DFT results

perovskite lanthanum lutetium oxide, O 1s core level, reference: IrO2, in space group 136 | r2SCAN | binding energy from the valence band top: 527.75 eV | binding energy shift: -2.25 eV | initial state part of the shift: -3.69 eV | screening part of the shift: 1.44 eV
CaCl2-type platinum dioxide, Pt 4f core level, reference: platinum, in space group 225 | r2SCAN | binding energy from the valence band top: 73.56 eV | binding energy shift: 2.49 eV | initial state part of the shift: 1.48 eV | screening part of the shift: 1.01 eV
orthorhombic perovskite calcium zirconate, Ca 2p core level, reference: calcium, in space group 225 | r2SCAN | binding energy from the valence band top: 343.80 eV | binding energy shift: -2.40 eV | initial state part of the shift: -4.86 eV | screening part of the shift: 2.46 eV
chromium arsenate [Pnma, no. 62], As 3d5/2 core level | r2SCAN+U | binding energy from the valence band top: 43.91 eV